## Ba₂YVO₆ (space group Fm3̄m)
DFT (r2SCAN) results
volume per atom: 14.1 Å^3/atom